formula, space group, case, method, remark, result
baddeleyite-type HfO2, -, "Lu_Hf-Nb_Hf complex, charge -1, spin 1/2, about C1 symmetry, nucleus: Nb with 7 O at 2.00 to 2.27 Å, part of the defect and with the most spin", r2SCAN on HSE06 geometries, "not checked against measurements; the sign means little, as η is near 1", quadrupole coupling eQVzz/h of ⁹³Nb -109 MHz
4H-CSi, -, "Nb_Si, 4H polytype, charge -1, spin 1, on the quasi-cubic site of Si, about C3v symmetry, nucleus: Nb with 5 C at 2.08 to 2.78 Å, part of the defect and with the most spin", r2SCAN on HSE06 geometries, not checked against measurements, quadrupole coupling eQVzz/h of ⁹³Nb -26.5 MHz
monoclinic ZrO2, P21/c, "Nb on Zr's site next to Sr on Zr's site, charge 0, spin 1/2, about C1 symmetry, nucleus: Nb with 7 O at 1.83 to 2.30 Å, part of the defect, 3.92 Å from the atom with the most spin", hybrid DFT (HSE06), "not checked against measurements; this charge is never the stable one; the sign means little, as η is near 1", quadrupole coupling eQVzz/h of ⁹³Nb 85.1 MHz; field-gradient asymmetry η 0.96